Computed values

According to HSE06, Ba₃SrNb₂O₉ in P-3m1 (+2.4% biaxial strain in (0001), no Poisson relaxation) has a theoretical lowest direct bandgap of 4.328 eV.
According to GW (G0W0 from r²SCAN), MgAl2Se4 in Fd-3m has a theoretical lowest direct bandgap of 3.041 eV.
At the HSE06 level, KAlSe₂O₈ in C2/m shows a theoretical lowest direct bandgap of 5.703 eV.
At the DD-r²SCANH level, Li₂HfI₆ in R-3 shows a theoretical lowest direct bandgap of 3.875 eV.
At the TASK level, ScRhZn₄ in F-43m (uniaxial strain ε = +1.2% along [001]) shows a theoretical lowest direct bandgap of 0.715 eV.
According to DSH, Rb₃Al₂GaBi₃H₃ in R3 (uniaxial strain ε = +1% along [1-100]) has a theoretical lowest direct bandgap of 1.013 eV.
At the HSE06 level, 2H-tungsten(IV) telluride (biaxial ε∥ = +1.6%, (0001) plane) shows a theoretical lowest direct bandgap of 1.157 eV.
At the LDA level, KRb2P in Fm-3m shows a theoretical lowest direct bandgap of 0.690 eV.
At the vdW-DF-cx level, F (elemental fluorine) in R-3m (at 2 GPa) shows a theoretical lowest direct bandgap of 1.884 eV.
At the LDA (VWN) level, Rb₂Mg₂H₄ClF in I4/mmm shows a theoretical lowest direct bandgap of 1.658 eV.
At the mTASK level, PdF₄ (palladium(IV) fluoride) in Fdd2 (biaxial ε∥ = +0.8%, (001) plane) shows a theoretical lowest direct bandgap of 1.603 eV.
At the DD-r²SCANH+SOC level, B1 lead monoselenide (biaxial ε∥ = -0.5%, (110) plane) (remark: doubtful: the gap is so narrow that the bands may be crossed or inverted) shows a theoretical lowest direct bandgap of 0.128 eV. In experiments on unstrained PbSe (rocksalt, Fm-3m), the smallest direct gap is 0.29 eV (300 K).
At the r²SCAN level, MgAg₂SiSe₄ in I-42m (+3% uniaxial deformation along [001], cell otherwise fixed) shows a theoretical lowest direct bandgap of 1.218 eV.
According to PBEsol, Al₂Te₃ (dialuminum tritelluride) in Imm2 has a theoretical lowest direct bandgap of 0.865 eV. When Al2Te3 (wurtzite, P63mc) is measured, the optical gap is 2.2 eV (300 K).
According to HSE06, Ca₂CdO₃ in P-3m1 has a theoretical lowest direct bandgap of 4.197 eV.
According to ωB97X, Ba₂CaSnTe₄ in P2/m has a theoretical lowest direct bandgap of 6.291 eV.